Compound	Space group	System	Method	Remark	Result
NbO	Pm3̄m, #221	Co_Nb, sublattice concentration 1/12	GGA-PBEsol	-	density of states within about 0.4 eV of the Fermi energy 0.414 states/eV per atom; spin polarization near EF 1.98 %; net spin magnetization integrated over the cell 1.516 μB; largest on-site spin moment 1.462 μB
(100)-oriented RhCo surface	I4₁/amd, #141	3.6 Å slab	GGA-PBEsol	-	net spin moment 1.4 Bohr magnetons per atom
4H(a)-TaSe₂	-	freestanding sheet, 1-layer	rVV10	-	density of states within about 0.2 eV of the Fermi energy 0.860 states/eV per atom
Eu₂MgZnAl₆	C222, #21	-	GGA-PBEsol	-	net spin moment 1.4 Bohr magnetons per atom
Mn₈Ga₃Ge	Amm2, #38	-	r²SCAN	-	average distance from Ga to its 9 nearest neighbors 2.644 angstrom
(001)-oriented VGe surface	P2₁3, #198	7.2 Å slab	GGA-PBEsol	-	WF 4.3 eV
HfZrCGe	P6̄m2, #187	Va_Hf⁰, 32-atom supercell, referenced to the pure elements	r2SCAN+SOC	doubtful: it includes the strain energy of another functional's geometry	defect formation enthalpy ΔHf 4.6 eV
(101)-oriented CaLa₄Au₅ surface	P4/mmm, #123	10.8 Å slab	optB88-vdW	doubtful: it includes the strain energy of another functional's geometry	surface formation energy 1.3 J/m^2
Ti₂NbGe₂	P4/mbm, #127	Va_Ti⁰, 40-atom simulation cell	HSE	-	density of states within about 0.4 eV of the Fermi energy 0.421 states/eV per atom
YPtZnAl₂	I4mm, #107	Hᵢ⁰, 25-atom simulation cell	vdW-DF2	-	density of states within about 0.4 eV of the Fermi energy 0.474 states/eV per atom
wurtzite-stannite MgCu₂SiSe₄	-	Cl_Se (site 1 of 3), sublattice concentration 1/16	r²SCAN	-	a 7.906 angstrom; lattice constant b 6.909 angstrom; length of lattice vector c 6.503 angstrom; average distance from the impurity site to the 4 nearest atoms 2.586 angstrom; volume change per atom 1.060 %
MoSi2-type Cr₂Al	-	Ni_Cr, sublattice concentration 1/18	HSE	-	density of states within about 0.4 eV of the Fermi energy 0.402 states/eV per atom